[SevenNet-0 (machine-learned potential)] ordered Mg6ZnIn0.5Ga1.5 [P-6]: transverse speed of sound in a polycrystal = 1.697 km/s, elastic Debye temperature = 208.2 K
[DFT-r2SCAN] GaAlZnSeTe3 [P1]: transverse speed of sound in a polycrystal = 2.124 km/s, elastic Debye temperature = 228.1 K
[PET-MAD-S 1.6 (machine-learned potential)] ordered Na0.5Li0.5Ta0.5Nb0.5Te2 [C2/m]: transverse speed of sound in a polycrystal = 2.137 km/s, elastic Debye temperature = 244.0 K
[SevenNet-l3i5 (machine-learned potential)] Mg2Ba2AsPO [Cmcm]: transverse speed of sound in a polycrystal = 2.422 km/s, elastic Debye temperature = 276.8 K
[DFT-PBEsol] AlGaMgSe2STe [P1]: transverse speed of sound in a polycrystal = 2.129 km/s, elastic Debye temperature = 238.9 K
[DFT-r2SCAN] ordered Al0.5Ga1.5S3 [Cm]: transverse speed of sound in a polycrystal = 2.728 km/s, elastic Debye temperature = 310.9 K
[MACE-MPA-0 (machine-learned potential)] Al6Ag2Ni3Co [I4mm]: transverse speed of sound in a polycrystal = 2.813 km/s, elastic Debye temperature = 395.9 K
[PET-OMAD-S (machine-learned potential)] La2Zn2SiGe [C2/m]: transverse speed of sound in a polycrystal = 2.701 km/s, elastic Debye temperature = 318.2 K